According to PET-MAD-S 1.6 (machine-learned potential), AuLaGe (No. 186) ((0001) biaxial strain, ε = +0.75%) (remark: doubtful) has an E(ε) − E(0) of 1.280 meV atom⁻¹ and an avg. in-plane stress (+ = tension) of 1.121 GPa.